zinc blende boron nitride, P_{N}; DD-RSH-CAM; dNN(P–B) at q = +1: 1.77 Å; displacement of P from the lattice site in charge state +1: 0.04 Å; dNN(P–B) at q = 0: 1.77 Å; displacement of P from the lattice site in charge state 0: 0.00 Å